First-principles data

Ga₃₆AsN₃₅ in P3m1, no. 156, interstitial H by the study of a defect (r2SCAN, against HSE06's band edges) → energy of formation of the defect with the Fermi energy at the gap centre, in the growth limit that favours it 1.81 eV
La₂Hf₂O₇ pyrochlore, interstitial Cu by the study of a defect (r2SCAN, against HSE06's band edges) → energy of formation of the defect with the Fermi energy at the gap centre, in the growth limit that favours it 2.50 eV, formation energy of interstitial Cu at mid-gap, referenced to elemental Cu 2.50 eV
Zn15GeSe16 in I-43m, interstitial H by the study of a defect (r2SCAN, against HSE06's band edges, with one trapped carrier's self-interaction removed) → energy of formation of the defect with the Fermi energy at the gap centre, in the growth limit that favours it 1.17 eV
NaAgBeGeO₄ in Pc, no. 7, Zn substitutional on Be by the study of a defect (r2SCAN, against HSE06's band edges, with one trapped carrier's self-interaction removed) → energy of formation of the defect with the Fermi energy at the gap centre, in the growth limit that favours it 0.23 eV